## Ta1 W1 (P-1), neutral Vac_{W} defect (site 4 of 4), 32-atom supercell, W-rich conditions
PBEsol results
defect formation enthalpy ΔHf: 4.57 eV

## Fe3 Mn1 Ni3 Pt1 (Imm2)
HISS results
net magnetization: 2.00 Bohr magnetons per atom

## Br3 In2 P3 Si2, sheet
HLE16 results
remark: doubtful
electron affinity χ: 5.18 eV

## S2 Se2 Sn1 Zr1, Al_{Sn} defect in a sheet, 16.7% Al-doped, at an in-plane biaxial strain of -0.5%
LDA results
remark: doubtful
work function φ: 6.34 eV

## (100)-oriented Cl1 Sb1 Sr4 Te2 surface (I4/mmm), 16.3 Å thick layer
HSE06 results
VBM depth below vacuum: 3.99 eV

## Sn2PtS5Se (Cm), sheet, 2 layers
vdW-DF-C09 results
remark: doubtful
VBM depth below vacuum: 6.17 eV

## Se3S5 (P1)
HSE06+D3(BJ) results
remark: doubtful: it includes the strain energy of another functional's geometry
E_f: 0.00 eV per atom

## I6 Na2 Tc1 (R-3), sheet, 1 ML
HSE06 results
remark: doubtful: the cells may be in different spin or electronic states, so their differences needn't come from the stated change
density of states within about 0.2 eV of the Fermi energy: 0.844 states/eV per atom